First-principles data

formula  space group  system  method  result
ZnSO4  Cmcm  (111) surface, ending in half a plane of Zn over O, from the bulk band edges  HSE06  electron affinity 3.27 eV
barium aluminum germanide Ba10Al3Ge7  P63/mcm, No. 193  (10-11) facet, AlGe-terminated, with Ba beneath  r²SCAN  Δz of surface Al (positive away from the slab center) -0.83 Å; Δz of surface Ge (positive away from the slab center) -0.59 Å